Computed values

| Crystal | Symmetry | Case | Method | Remark | Substitution energy [eV] |
|---|---|---|---|---|---|
| YInSe2 | R-3m | Sn substituting for Y, 1 in 7 | PBEsol | - | 3.8 |
| Y166 | P6/mmm | point defect Ti_Mn, 1 out of 18 | r2SCAN+rVV10 | doubtful: it includes the strain energy of another functional's geometry | -0.7 |
| phosphorus | - | point defect Te_P in a sheet, 1 out of 48 | PBEsol | - | 1.2 |
| Ta3AlC2 | P63/mmc | Ge substituting for C, 1 in 16 | TM | doubtful: it includes the strain energy of another functional's geometry | 4.8 |
| In₃S₄ | I4₁/amd | point defect Ga_In (6-fold site), 1 out of 12 | r2SCAN+D3(BJ)-ATM | - | 0.2 |
| Cd₅Zn₃S₈ | P3m1 | point defect Ga_Cd (site 2 of 5), 1 out of 15 | HSE06 | doubtful: it includes the strain energy of another functional's geometry | 1.1 |
| orthorhombic lanthanum tantalate | - | point defect Co_Ta, 1 out of 4 | optB88-vdW | doubtful: it includes the strain energy of another functional's geometry | 9.0 |
| KAgSe | P4/nmm | point defect Pb_Ag, 1 out of 8 | r2SCAN+SOC | - | 1.4 |
| 2H-niobium disulfide | - | point defect Ca_Nb, 1 out of 8 | rev-vdW-DF2 | - | 1.7 |
| CuHg₂GaSe₄ | I-4 | point defect Sn_Ga, 1 out of 5 | HSE06 | doubtful: it includes the strain energy of another functional's geometry | 1.6 |
| α-SnS | Pnma | Re replacing Sn, substituted fraction x = 1/16 | AM05 | doubtful: it includes the strain energy of another functional's geometry | 3.6 |
| Ag₅Al₃ | R3m | point defect Si_Al (site 1 of 3), 1 out of 12 | LDA | doubtful: it includes the strain energy of another functional's geometry | 0.4 |
| Sn2Si3 | I-4m2 | Ge substituting for Sn (site 2 of 3), 1 in 12 | HSE06 | doubtful: it includes the strain energy of another functional's geometry | -0.2 |
| YbPdTl | P31m | Ga substituting for Tl, 1 in 9 | r²SCAN | - | -0.5 |
| Fr₂AlSb₂ | C2/c | point defect Pb_Al, 1 out of 6 | r2SCAN+rVV10+SOC | doubtful: it includes the strain energy of another functional's geometry | 0.4 |
| Mg₄STe₃ | Pmn2₁ | point defect As_S, 1 out of 4 | HSE06 | doubtful: it includes the strain energy of another functional's geometry | 3.1 |
| CaLa₂Ni₄Ga₂ | C2/m | point defect Cu_Ni (4-fold site), 1 out of 12 | HSE06 | - | 0.2 |
| Pt₂Al₃ | P-3m1 | point defect W_Al (11-fold site), 1 out of 27 | r²SCAN | - | 3.5 |
| Ni2In3 | P-3m1 | Re substituting for Ni, 1 in 12 | MS1 | doubtful: it includes the strain energy of another functional's geometry | 2.3 |
| cinnabar-type mercury selenide | - | point defect Ge_Hg, 1 out of 12 | r2SCAN+rVV10 | - | 0.6 |
| Hf₄InGaN₂ | P-6m2 | point defect S_N, 1 out of 8 | LDA | doubtful: it includes the strain energy of another functional's geometry | 2.5 |
| Pd₆CuIn | P4/mmm | point defect Pt_Pd (next to 2 Cu, 2 In and 8 Pd), 1 out of 24 | HSE06 | - | 0.1 |
| Ti2Ni | Fd-3m | Pb substituting for Ti (14-fold site), 1 in 16 | r²SCAN | - | 0.1 |
| Mg₂ZnO₃ | P-3m1 | point defect Al_Zn, 1 out of 4 | PBEsol | - | -0.9 |
| Ti₅NbC₃N₃ | P3m1 | point defect F_N (site 3 of 3), 1 out of 12 | PBEsol | doubtful | -0.6 |
| Hf2TaNb3N6 | P3m1 | Ti substituting for Hf (site 1 of 2), 1 in 8 | BEEF-vdW | doubtful: it includes the strain energy of another functional's geometry | -0.1 |
| H₃Fe₂O₃Cl | R-3m | point defect Co_Fe (4-fold site), 1 out of 8 | PBEsol | - | 0.3 |
| A15 V3Sb | Pm-3n | In substituting for Sb, 1 in 8 | BEEF-vdW | doubtful: it includes the strain energy of another functional's geometry | 1.6 |
| Mn₂CoAl | P4mm | point defect Fe_Co, 1 out of 8 | PBEsol | doubtful | 0.4 |
| BaMg₈Al₄ | I4/mmm | point defect Au_Mg (10-fold site), 1 out of 32 | LDA | doubtful: it includes the strain energy of another functional's geometry | -1.3 |
| Pt₅SSe₅Te₄ | P3m1 | point defect Bi_Se (site 2 of 5), 1 out of 15 | r2SCAN+rVV10 | - | 0.0 |
| In₃AlAs₂Sb₂ | Cm | point defect Sn_Sb (site 3 of 4), 1 out of 8 | r²SCAN | - | 1.0 |